Simulation summary

Q: What does r²SCAN with spin–orbit coupling give for HfCoPtZn [F-43m]?
A: The MCA constant is -4.10 MJ/m³ and the magnetocrystalline energy is -1.5 meV per magnetic atom.

Q: What does DFT (r2SCAN) give for the molybdenum boride Mo3B2 [#127] (remark: metallic, and in good metals electrons carry most of the heat)?
A: The carrier thermal conductivity at 300 K according to the Wiedemann–Franz law is 34 W/mK, the Pugh ratio (K/G) is 1.72, the longitudinal speed of sound is 7.86 km/s, the speed of sound (transverse waves) is 4.50 km/s, the average acoustic velocity is 5.00 km/s, the characteristic Debye temperature Θ is 662 K and the minimum lattice thermal conductivity κ_min is 1.9 W/mK.